DFT results

Q: What does LAK on r2SCAN geometries give for an O atom (bonded to 3 In and 1 Zn; 3.04 Å from the defect) at an O vacancy holding two H (charge 0; as two H on metals; the missing O was bonded to 2 In and 1 Zn; nearest metals In at 2.0 Å, Zn at 2.1 Å, In at 2.1 Å, Zn at 3.6 Å and Zn at 3.6 Å) in low-density amorphous InGaZnO<sub>4</sub> (5.53 g/cm³) (remark: such values missed their lab check; a learned potential made the glass)?
A: The ¹⁷O NMR quadrupolar coupling parameter C_Q is -1.31 MHz.